First-principles data

When AgAl<sub>3</sub>As<sub>2</sub>Te<sub>2</sub> in #115 is calculated with PET-OMAD-S (machine-learned potential), the softest optical mode frequency at q = 0 (negative if unstable) is 35.86 cm⁻¹. When BrPSe in #160 is calculated with rev-vdW-DF2, the softest optical mode frequency at q = 0 (negative if unstable) is 100.0 cm⁻¹. We ran rVV10 on BaClO in #12 and found that its softest optical mode frequency at q = 0 (negative if unstable) is 71.91 cm⁻¹. We ran r2SCAN+D4 on O<sub>4</sub>SeSr in #88 and found that its softest optical mode frequency at q = 0 (negative if unstable) is 106.4 cm⁻¹, its mean clamped-ion dielectric constant is 2.971, its directionally averaged long-wavelength refractive index is 1.724 and its signed birefringence (n<sub>ε</sub> − n<sub>ω</sub>) is -0.014. We ran SevenNet-l3i5 (machine-learned potential) on VCrPt4 in Pmmm (-3% uniaxial strain along [010]) and found that its softest optical mode frequency at q = 0 (negative if unstable) is 58.63 cm⁻¹. When At<sub>2</sub>Hg in #137 is calculated with LDA, the softest optical mode frequency at q = 0 (negative if unstable) is 13.88 cm⁻¹. We ran r²SCAN on BeGeN2 in I-42d (+1.6% biaxial strain in the (100) plane) and found that its softest optical mode frequency at q = 0 (negative if unstable) is 263.4 cm⁻¹, its orientation-averaged phonon thermal conductivity at 300 K is 66.18 W m-1 K-1, its phonon thermal conductivity perpendicular to the c-axis at 300 K is 61.41 W m-1 K-1, its c-axis phonon thermal conductivity κ<sub>ph</sub> at T = 300 K is 75.70 W m-1 K-1 and its κ<sub>l</sub>,avg (300 K, no isotope scattering) is 78.51 W m-1 K-1. When AlBN<sub>2</sub> in #6 (uniaxial strain ε = +2% along [100]) is calculated with rVV10, the softest optical mode frequency at q = 0 (negative if unstable) is 277.2 cm⁻¹. We ran SevenNet-l3i5 (machine-learned potential) on GaIn<sub>3</sub>Mg<sub>2</sub>Pd<sub>6</sub> in #65 (remark: doubtful: it relaxed to a cell whose proportions differ from the given one's by over 8%) and found that its softest optical mode frequency at q = 0 (negative if unstable) is 21.30 cm⁻¹. We ran GGA-PBEsol on AgNb<sub>5</sub> in #65 (in the Nb<sub>5</sub>Cu lattice) and found that its softest optical mode frequency at q = 0 (negative if unstable) is 109.4 cm⁻¹. We ran SevenNet-l3i5 (machine-learned potential) on AsGa<sub>3</sub>InPSb<sub>2</sub> in #25 and found that its softest optical mode frequency at q = 0 (negative if unstable) is 56.46 cm⁻¹. When AuCaSiZn<sub>2</sub> in #107 (uniaxial strain ∥ [100]: -3.6%, transverse dimensions constant) is calculated with PET-OMAD-S (machine-learned potential), the softest optical mode frequency at q = 0 (negative if unstable) is 98.15 cm⁻¹.